First-principles data

compound, case, method, remark, result
"t-Hf0.5Zr0.5O2 (101) slab in vacuum (P42/nmc, 6 cation layers)", "indexed on a 3.6 × 3.6 × 5.2 Å cell, Hf and Zr in alternate planes, bare, doped with 1 Si for Hf per 45 Å² cell, dopants in the outermost cation layer", one-shot HSE06 on r2SCAN+rVV10 orbitals and geometries, not checked against measurements; the doped film is only metastable, solution energy with α-cristobalite consumed and monoclinic HfO2 released 0.838 eV per Si
gaseous AlMe(NHtBu), name: (tert-butylamido)(methyl)aluminium, binary-encounter-Bethe (BEB) theory on Hartree-Fock orbitals with an ωB97M-V threshold, not checked against measurements, total cross section for ionization by electron impact at 50 eV 18.3 Å²; total cross section for ionization by electron impact at 70 eV 19.1 Å²; total cross section for ionization by electron impact at 100 eV 18.4 Å²; total cross section for ionization by electron impact at 200 eV 14.4 Å²; total cross section for ionization by electron impact at 500 eV 8.31 Å²; total cross section for ionization by electron impact at 1000 eV 5.01 Å²